Simulation summary

1. triclinic Bi2SiTa3 in P-1, #2: r²SCAN calculated density 12.08 g cm⁻³, formation energy with respect to competing phases 69 meV/atom, cohesive energy per atom 5.77 eV per atom, N(EF) 0.36 per eV per atom